DFT results

formula; symmetry; system; functional; remark; E_b (lowest direct exciton) [eV]; photon energy of the first optically allowed exciton resonance [eV]; index of refraction at 589 nm (excitons included)
M'-LuTaO4; P2/c; +2% isotropic strain within the (100) plane; HSE06+BSE; doubtful; 1.061; 4.995; 2.189